Task: estimate the MACE-MPA-0 (machine-learned potential) result for rhombohedral Ni3Tl2SeS [R3m, rhombohedral] (on the lattice of Pd3Tl2SeS).
Answer: C44 13.48 GPa, Poisson's ratio ν_H in the Hill approximation 0.270, polycrystalline longitudinal elastic wave velocity v_l 1.897 km/s, polycrystalline shear wave velocity 1.066 km/s and Debye temperature from elastic constants 126.5 K